DFT results

| formula | case | method | remark | result |
|---|---|---|---|---|
| β-Si$_{3}$N$_{4}$(0001) with 6.0 Si-H/nm² and 6.0 NH/nm² | tricarbonyl(2,3-dimethylbutadiene)ruthenium adsorbed, A = 1.50 nm² per cell | transition-state theory on HSE06-D3(BJ)//r²SCAN+rVV10 | not checked against measurements | decadic logarithm of the molecular desorption rate constant in s⁻¹ at 150 °C 10.7; decadic logarithm of the molecular desorption rate constant in s⁻¹ at 250 °C 12.1; decadic logarithm of the molecular desorption rate constant in s⁻¹ at 350 °C 13.1 |
| bare TiN(100) | reaction Ru(cymene)(chd) → Ru(cymene)* + chd* (Ru(cymene)(chd) = (1,3-cyclohexadiene)(p-cymene)ruthenium) at a full inhibitor layer of butanethiol (bound by BuSH → C4H9S* + ½ H2; 5.6 per nm²), less one molecule per cell,, 1.78 nm² cell | rev-vdW-DF2//r²SCAN+rVV10 | not checked against measurements; from a constrained structure, not a true saddle; the reference layer relaxed to a lower form | transition-state energy relative to the separated reactants 8.39 eV; activation energy E$_{a}$ referenced to the adsorbed state 9.00 eV |
| amorphous SiO2 with 4.1 OH per nm² | reaction O-H* + Ru(EtCp)2 → O-Ru(EtCp)* + EtCpH (Ru(EtCp)2 = bis(ethylcyclopentadienyl)ruthenium) at a full inhibitor layer of (tert-butyl)(dimethylamino)dimethylsilane (bound by SiMe2(tBu)(NMe2) + H* → SiC6H15* + C2H7N; 2.1 per nm²), less one molecule per cell,, 1.45 nm² cell | r²SCAN+rVV10 | not checked against measurements; one patch of a glass that a learned potential made; the slab has a lower form | final-state energy with products adsorbed, relative to reactants at infinite separation 1.05 eV; overall reaction energy, separated reactants to separated products 2.12 eV |
| hydroxylated monoclinic HfO2(-111), with 2.3 terminal OH and 2.3 bridging OH per nm² | reaction O-H* + Hf(NMe2)4 → O-Hf(NMe2)3* + HNMe2 (Hf(NMe2)4 = tetrakis(dimethylamido)hafnium) at a full inhibitor layer of aniline (bound by aniline + OH* → C6H6N* + H2O; 4.6 per nm²), less one molecule per cell,, 1.31 nm² cell | r²SCAN+rVV10 | not checked against measurements | overall reaction energy, separated reactants to separated products 1.30 eV |